Simulation summary

We ran PBEsol (partly with r2SCAN force constants) + T-matrix and Boltzmann transport on the $\mathrm{Sn_{C}}$ defect in 3C-SiC in F-43m, #216 (net charge: +3, unpaired electrons: 3, free-carrier scattering omitted) (remark: the same calculation in r2SCAN missed its lab check on dopants that give free carriers; the defect's scattering is probably a little low; leaves out scattering by the defect's spin or reorientation; may not be converged in the phonon mesh; from a small supercell, whose images affect the defect strongly) and found that its threshold defect concentration (lowering the lattice thermal conductivity at 300 K by 10%) is 2.7e+18 cm⁻³ and its threshold defect concentration (lowering the lattice thermal conductivity at 300 K by 50%) is 4.1e+19 cm⁻³.
When the $\mathrm{B_{i}}$ defect in zinc-blende GaAs in F-43m, #216 (defect charge -1, carrier-phonon scattering not included) is calculated with HSE06 (partly with r2SCAN force constants) + T-matrix and Boltzmann transport (remark: the same calculation in r2SCAN missed its lab check on dopants that give free carriers; the defect's scattering is probably a little low; from a small supercell, whose images affect the defect strongly), the threshold defect concentration (lowering the lattice thermal conductivity at 300 K by 10%) is 3e+18 cm⁻³ and the threshold defect concentration (lowering the lattice thermal conductivity at 300 K by 50%) is 4.3e+19 cm⁻³.